crystal; symmetry; case; functional; remark; result
COH(ads) → OH(ads) + C(ads) on Al-terminated Ni2Al3(10-11); -; -; harmonic transition-state theory on r²SCAN+rVV10//rev-vdW-DF2; the same calculation in rev-vdW-DF2 missed its lab check on barriers; "log10 of the forward rate constant in s⁻¹ at 200 °C 11.4; log10 of the forward rate constant in s⁻¹ at 300 °C 11.5; log10 of the forward rate constant in s⁻¹ at 400 °C 11.6; common logarithm of the rate constant of the back reaction in s⁻¹ per site, at 300 °C and unit coverages -10.0"
interstitial molecular O2 in amorphous indium zinc oxide (In:Zn = 2:1); -; -; HISS; "a learned potential made the glass; not checked against measurements, and a related check on crystals missed"; standard deviation across sites adjacent to voids of the effective correlation energy U 0.46 eV
C; Fd-3m; Ag on C's site, charge 0, spin 3/2, about Td symmetry, nucleus: C with 3 C at 1.49 Å and 1 Ag at 1.90 Å, 1.9 Å from the atom with the most spin, mean of 4 alike; HSE06; -; "¹³C Fermi contact term a 19.6 MHz; ¹³C anisotropic hyperfine parameter b (A∥ = a + 2b) 16.9 MHz; Voronoi spin population of the atom 0.416 electrons; PAW-sphere s spin population of the atom 0.017 electrons; PAW-sphere p spin population of the atom 0.277 electrons"
the aqueous conversion of [Mn(SO4)(H2O)5]⁺ (octahedral, quintet, ligand bound by 1 sulfuryl O) to [Mn(HSO4)(OH)(H2O)4]⁺ (octahedral, quintet, ligand bound by 1 sulfuryl O, protonated at sulfuryl O); -; "balanced by liquid water; ligand, in any protonation state: sulfate"; ωB97M-V/SMD//B3LYP-D4 with no outer waters; not checked against measurements; standard Gibbs energy difference (products − reactants) at 25 °C 0.4 kJ/mol
hydroxylated anatase TiO2(001), with 4.7 terminal OH per nm²; -; reaction O-H* + Ti(C5Me5)(OMe)3 → O-Ti(C5Me5)(OMe)2* + MeOH (first ligand exchange), 1.28 nm² cell; RPBE//r²SCAN+rVV10; "r2SCAN+rVV10 missed its lab check on barriers; a lower path may exist"; "activation barrier relative to the adsorbed state 1.04 eV; TS energy vs. separated reactants 1.02 eV; barrier for the back reaction of the adsorbed products -0.03 eV; overall energy barrier including desorption (largest rise from any state to a later one) 1.07 eV"
amorphous In-Zn-O with In:Zn = 1:3; -; "O atom (bonded to 2 In and 2 Zn; 3.14 Å from the defect) at an O vacancy (charge 0; the missing O was bonded to 1 In and 3 Zn; nearest metals Zn at 1.8 Å, Zn at 1.9 Å, In at 2.2 Å, Zn at 2.8 Å and Zn at 3.4 Å)"; r2SCAN; "not checked against measurements; a learned potential made the glass; with the core hole its sign may differ"; "initial-state ΔBE(O 1s) vs. the O mean in the defect-free film 0.64 eV; change in the atom's initial-state O 1s binding energy on introducing the defect 0.11 eV"
hydroxylated monoclinic ZrO2(-111), with 4.5 bridging OH per nm²; -; reaction O-H* + AlCl3 → O-AlCl2* + HCl (first ligand exchange), 1.33 nm² cell; RPBE//r²SCAN+rVV10; "not checked against measurements; includes a rearrangement of the surface"; adsorption energy E_ads of the reactant (negative = exothermic) -2.04 eV
reaction Si2Cl6* → 2 SiCl3* on Co/Si-terminated CoSi(100) precovered with 2.6 acac per nm²; -; 1.56 nm² cell, acac: acetylacetonate; optB88-vdW//rev-vdW-DF2; "the same calculation in rev-vdW-DF2 missed its lab check on clean surfaces' barriers; a lower path, on which other bonds change too, may exist; it binds differently on the clean surface; the clean surface's cell may differ in width"; ΔΔE_TS (covered − clean, each vs. gas phase) 2.91 eV
hafnium oxide (HfO2); Pca2_1; As_{O} center, site 4a, local environment Hf: 3, O: 1, mean bond length at the site 2.21 Å; r²SCAN with HSE06 band edges; this method missed its lab check; most positive stable charge 7 e
amorphous Ga-Zn-O with Ga:Zn = 1:2; -; "O atom (bonded to 4 Zn; to 5 Zn without the defect; 2.90 Å from the defect) at an O vacancy with one H 2.4 Å away (charge -1; as H on metal; the missing O was bonded to 1 Ga and 3 Zn; the metals nearest to the vacant site are Zn at 1.6 Å, Ga at 1.8 Å, Zn at 2.0 Å, Zn at 2.5 Å and Zn at 3.5 Å)"; LAK on r²SCAN geometries; "such values missed their lab check; a learned potential made the glass; metals trap two of the electrons, and in HSE06 such forms are almost never as stable as charge +1; the sign means little, as η is near 1"; ¹⁷O C_Q -1.94 MHz
O vacancy with added S near the amorphous HfO2/amorphous In2O3 interface; -; z = 2.4 Å into amorphous In2O3, with z = 0 at interface 1; TASK; "one site in one model; a metastable level in HSE06; the glass itself may hold the carrier; the passivant doesn't stay bonded at the defect; a nearby site is lower; a lower state of another sort isn't counted; includes a wider rearrangement of the stack; the same calculation in HSE06 missed its lab check"; Fermi level above the amorphous In2O3 VBM at which charge states +6 and +5 have equal formation energy 1.55 eV
F diffusion along the Σ3(112)[1-10] symmetric tilt GB in fcc Al; -; -; RPBE; the same calculation in r2SCAN missed its lab check; "diffusion barrier of the F_AlV_Al pair along [1-10] 0.52 eV; diffusion barrier of the F_AlV_Al pair along [11-1] 0.70 eV; interstitial F migration energy along [1-10] 0.17 eV; interstitial F migration energy along [11-1] 0.59 eV"
fully strained Al0.25Ga0.75N on (0001) GaN; -; "Al atom (bonded to 3 N at 1.87 to 1.90 Å; 1.9 Å from the defect's centre; 6.2 Å into the Al0.25Ga0.75N from the interface at the N face (000-1) of GaN) at an N vacancy (charge 0; spin moment 1 μB; 6.1 Å into the Al0.25Ga0.75N from the interface at the Ga face (0001) of GaN) in a stack"; r²SCAN ΔSCF on HSE06 geometries; "atoms' shifts narrowly missed their lab check; one small model of the interface; the alloy is an ordered stand-in; the mean of any spin-split line; includes a move of the unpaired electrons, which photoemission may not show; the frozen core made Al's shifts 12% off in test molecules"; EB(Al 2p) − ⟨EB⟩(Al 2p inside defect-free Al0.25Ga0.75N) -0.03 eV
amorphous-phase Hf2Si2O5N2; -; reaction Si-O + H2 → Si-H + H-O of one molecule with one Si-O bond, one scissile bond of 1.64 Å, chosen for a low-energy TS, Si under attack linked to 3 O and 1 N, leaving-group O linked to 1 Si and 2 Hf at 90° and 138° to the scissile bond; transition-state theory on r²SCAN+rVV10; "not checked against measurements; a learned potential made the glass; other bonds change too; may be several orders of magnitude too high; the search is unsure in glasses with a metal; the attacked bond doesn't fully break; no tunnelling or back reaction"; "log₁₀ k (k in s⁻¹, from the reactant complex, 25 °C) -11.9; lg r at 25 °C (reaction frequency r per bond in s⁻¹, gas uptake equilibrated at 1 bar) -17.6"
reaction Ti(CH3)Cl3* → TiCl3* + CH3* on Al-terminated γ-TiAl(110) precovered with 8.8 Cl per nm²; -; 1.37 nm² surface supercell; r²SCAN+rVV10//rev-vdW-DF2; "the same calculation in rev-vdW-DF2 missed its lab check on clean surfaces' barriers; the surface itself rearranges; the layer rearranges into a lower form than its reference; an adsorbed state may be short-lived; the layer has a lower arrangement that the search missed; counts from the reactant's rearranged layer; the top may be too high, as its layer is in a higher form than the reactant's; the search may have missed a lower arrangement of the layer; may include a further rebuilding of the surface; the layer is metastable; no saddle, and the path may rise further; the slab's lower magnetic state isn't used"; top of the proposed energy profile, referenced to the adsorbed reactant 1.67 eV
Cl_i defect in amorphous In-Ga oxide, cation ratio In:Ga = 3:1; -; averaged over sites, EF = CBM, ½Cl2 reference; HSE06 (relaxed in HSE06); "a learned potential made the glass; not checked against measurements"; formation energy of the defect in the -1 charge state 0.02 eV
diamond-cubic Ge; Fd-3m; Fe on Ge's site, at the measured lattice, charge -2, spin 2, about D2d symmetry, nucleus: Ge with 1 Fe at 2.40 Å and 3 Ge at 2.44 to 2.45 Å, 2.4 Å from the atom with the most spin, mean of 4 alike; PBEsol on HSE06 geometries; "another electronic state than HSE06's; the isotropic part lacks core polarization"; "isotropic ⁷³Ge hyperfine constant -4.67 MHz; ⁷³Ge axial hyperfine parameter b (defined by A∥ = a + 2b) -0.31 MHz"
B on C's site near the interface of SiO2 on 4H-SiC(11-20); -; 2.2 Å into the 4H-SiC from interface 1; r2SCAN; "one site in one model; shallow levels aren't counted; includes a wider rearrangement of the stack"; "stable charge state q at EF = EV (4H-SiC) 1 e; q at EF = E_CBM (4H-SiC) -1 e"
perovskite CaTiO3 with 1 Mg and 2 Nb both substituting for Ti per 8 formula units; -; lowest-energy configuration found, zero stress, space group P1, pseudocubic axes with a ≤ b ≤ c; LDA; "the same calculation in r2SCAN+rVV10 missed its lab check; the cell is polar, so this may be a frozen ferroelectric's response"; "a-axis soft-mode frequency 62 cm^-1; soft-mode frequency (E ∥ b) 62 cm^-1; soft-mode frequency (E ∥ c) 83 cm^-1; soft-mode fraction of the ionic dielectric constant along a 0.28; Δε_soft/ε_ion along b 0.33; fractional soft-mode contribution to ε_ion along c 0.10"
In-Ga-Zn oxide (amorphous, 3:2:1 metal atomic ratio); -; "Ga atom (bonded to 4 O; to 5 O without the defect; 2.38 Å from the defect) at an O vacancy with two H 2.1 and 4.1 Å away (charge +2; as one H on metal and a hydroxyl; the missing O was bonded to 1 In and 2 Ga; the metals nearest to the vacant site are Ga at 2.4 Å, In at 2.5 Å, Ga at 2.6 Å, In at 3.2 Å and In at 3.3 Å)"; LAK on r²SCAN geometries; "such values missed their lab check; a learned potential made the glass"; ⁷¹Ga quadrupole coupling C_Q (eQV_zz/h) 21.1 MHz
bare CoSi2(111), ending in a Si-Co-Si trilayer; -; ordered monolayer of the phosphonic acid C8H19O3P (R-PO(OH)2 → RPO3H* + ½ H2, R = octyl), 4.1 molecules/nm², 2 per cell; rev-vdW-DF2; "a packing that reacted further is lower, so the layer may not last; a proton has passed between the heads, so the equation gives their average form; includes a rearrangement of the surface"; "number of gauche dihedrals in the tail chains 0 per cell; number of adsorbate–surface bonds averaged over the molecules 2 per molecule; mean bonding distance between oxygen in the molecule and silicon in the surface 1.83 Å"
GaAlAs2 (P-4m2) containing 1.4×10²¹ Zn atoms/cm³ in place of 12.5% of the Al atoms; -; ordered alloy, neutral dopants in a periodic supercell, undoped r2SCAN lattice parameters, without SOC; HSE06 on r²SCAN geometries; not checked against measurements; dopant scattering strength for holes 0.23 eV from the band edge at scattering vector 0.78 Å⁻¹, as rms matrix element times cell volume 80 eV Å³
adsorbed HCHO on Mo(110) with preadsorbed I at 6.2 atoms/nm²; -; 1.12 nm² surface supercell; RPBE//rev-vdW-DF2; the same calculation in rev-vdW-DF2 missed its lab check on clean surfaces; "Ead (negative = bound) -0.32 eV; ΔE_ads relative to the clean surface (positive = weaker adsorption) 1.25 eV"
In-Ga-Zn oxide (amorphous, 3:1:1 metal atomic ratio); -; "Ga atom (bonded to 4 O; 3.91 Å from the defect) at interstitial H (charge -1; as H on metal; nearest metals In at 1.7 Å, Ga at 2.4 Å, Ga at 2.9 Å, In at 2.9 Å and In at 3.2 Å)"; r2SCAN; "such values missed their lab check; a learned potential made the glass; usually not the lowest form at this charge"; "⁷¹Ga quadrupole coupling C_Q (eQV_zz/h) 20.0 MHz; quadrupolar asymmetry parameter ηQ 0.73"